Calculated properties

Within SOGGA, a (11-20)-oriented surface of Y$_{2}$AuCuSi$_{2}$ (P-6m2) (film thickness 6.3 Å) is found to have a work function Φ of 4.2 eV.
Substitutional Zn on the Au site (Zn$_{Au}$) (site 4 of 5) in MgAu$_{14}$Cu (P4/mmm) (site fraction 1/28) was studied in SevenNet-l3i5 (machine-learned potential), where its substitutional energy equals -0.4 eV.
Nb2W3Mo4 (P-3m1) was studied in HSEsol, where its calculated band gap equals 0.0 eV.
Hf substituting for Zr in Zr3SnO8 (P-43m) (1 in 12) was studied in HSE06 hybrid DFT, where its calculated max. energy gap near E$_{F}$ equals 5.723 eV and its calculated E$_{gap}$ (HOMO-LUMO) equals 5.723 eV.
ZrAg$_{5}$ (C2/m) was studied in SOGGA11, where its mean density of states in a window of roughly ±0.4 eV centred on E$_{F}$ equals 0.448 states/eV per atom.
Substitutional Hf on the Pd site (Hf$_{Pd}$) in delafossite PdCoO$_{2}$ (R-3m) (site fraction 1/7) was studied in vdW-DF2, where its substitutional energy equals -4.0 eV.
DyY3Ni2Ge6 (P6/mmm) was studied in DFT (PBEsol), where its cell volume per atom equals 19 Å^3/atom.
Within PBEsol+D3(BJ), a (11-20)-oriented surface of Ga$_{3}$AlP$_{3}$Sb (R3m) (film thickness 4.0 Å) is found to have an electron affinity of 3.6 eV.
A (110)-oriented surface of TiPdNiAl (F-43m) (film thickness 6.4 Å) was studied in SevenNet-l3i5 (machine-learned potential), where its γ$_{surf}$ equals 1.3 J m-2.
Within HSE12s, a (010)-oriented surface of In$_{3}$GaNAs$_{3}$ (Cm) (film thickness 10.1 Å) is found to have an ionization potential of 5.4 eV.
A neutral Ca vacancy in CaAgAl6 (P4/mmm) (32-atom cell, from the pure elements) was studied in HSE06 hybrid DFT (remark: doubtful: it includes the strain energy of another functional's geometry), where its defect formation enthalpy ΔH$_{f}$ equals 2.6 eV.
Within HSE12s, substitutional Cd on the In site (Cd$_{In}$) (next to 10 In and 2 Y) in YIn$_{7}$ (Fm-3m) (site fraction 1/28) is found to have a mean density of states in a window of roughly ±0.4 eV centred on E$_{F}$ of 0.432 states/eV per atom.
Within r2SCAN meta-GGA, a neutral vacancy on the Ni sublattice (V$_{Ni}$) in alpha-K$_{3}$NiO$_{2}$ (24-atom simulation cell) is found to have an average outward displacement of the defect's nearest neighbors of 0.232 angstrom and a largest displacement magnitude among host-lattice atoms of 0.862 angstrom.
Pb substituting for Nb in Nb2AlC MAX phase (P63/mmc) (1 in 16) was studied in HSE06 hybrid DFT, where its mean density of states in a window of roughly ±0.4 eV centred on E$_{F}$ equals 0.306 states/eV per atom.
Within DFT (PBEsol), Pd$_{2}$Au$_{2}$Cu (C2/m) (remark: doubtful: the average over energy may be far from the value at the Fermi level itself, and can even change the other way) is found to have a mean density of states in a window of roughly ±0.4 eV centred on E$_{F}$ of 0.528 states/eV per atom.
A neutral Pt antisite on the Ta site (Pt$_{Ta}$) in TaPtS$_{2}$Se$_{2}$ (P3m1) (supercell size: 24 atoms, reference: pure elements) was studied in HSE06 hybrid DFT (remark: doubtful: it includes the strain energy of another functional's geometry), where its defect formation enthalpy ΔH$_{f}$ equals 2.3 eV.
The (001) surface of Ag4Cu (Cmcm) (8.0 Å film) was studied in EAM (force field), where its γ$_{surf}$ equals 1.0 J m-2.
Within r2SCAN meta-GGA, TaNi$_{5}$ (C2/m) is found to have a lattice constant a of 8.066 angstrom, a unit-cell edge length b of 3.540 angstrom, a c-axis lattice parameter of 5.104 angstrom, a crystallographic density D$_{x}$ of 11.43 g/cc, an average nearest-neighbor distance of 2.489 angstrom and a lattice angle β of the conventional cell of 109.0 degrees.
Within r2SCAN+SOC, substitutional Sb on the Sn site (Sb$_{Sn}$) (site 1 of 2) in SnSiGe$_{2}$ (Pmc2$_{1}$) (site fraction 1/8) is found to have a calculated E$_{gap}$ (HOMO-LUMO) of 0.000 eV.
Within DFT (PBEsol), substitutional Al on the In site (Al$_{In}$) (site 2 of 5) in In$_{5}$GaP$_{4}$Sb$_{2}$ (Cm) (site fraction 1/15) is found to have a substitutional energy of -0.5 eV.
Within r2SCAN meta-GGA, a (10-10)-oriented surface of SrAu$_{2}$AgZn$_{2}$ (P-3m1) (film thickness 11.6 Å) is found to have an average nearest-neighbor distance of 2.686 angstrom, a distance between the top and bottom atomic planes of the slab of 10.01 angstrom and a minimum interatomic distance of 2.548 angstrom.
Within HSE06 hybrid DFT, Li$_{12}$TaBi$_{3}$O$_{16}$ (R3m) is found to have a cell volume per atom of 10 Å^3/atom.
Within r2SCAN meta-GGA, Y3ScGa2Se6 (Cm) is found to have a B$_{0}$ of 53 GPa.
Within HSE06 hybrid DFT, a (11-20)-oriented surface of LiAuC$_{2}$ (P-6m2) (film thickness 16.9 Å) is found to have a γ$_{surf}$ of 0.2 J m-2.